Computed values

V<sub>Hg</sub> (q = 0) (site 1 of 4) in Hg<sub>7</sub>STe<sub>6</sub> [I-4m2] (28-atom cell, chemical potentials of the pure elements) was studied in SCAN+rVV10 (remark: doubtful: it includes the strain energy of another functional's geometry), where its defect formation energy equals 1.79 eV.
Within BLYP, V<sub>Ag</sub> (q = 0) in CuAgYMg [F-43m] (32-atom cell, chemical potentials of the pure elements) (remark: doubtful: it includes the strain energy of another functional's geometry) is found to have a defect formation energy of 0.47 eV.
Co<sub>Au</sub> (q = 0) (8-fold site) in InAu<sub>2</sub>PdCo [P3m1] (30-atom cell, chemical potentials of the pure elements) was studied in r²SCAN+rVV10 (remark: doubtful: it includes the strain energy of another functional's geometry), where its defect formation energy equals 1.08 eV.
Within MS0, a neutral C interstitial in Si15C [Cmm2] (32-atom cell, Si-rich) (remark: doubtful: it includes the strain energy of another functional's geometry) is found to have a defect formation energy of 1.28 eV.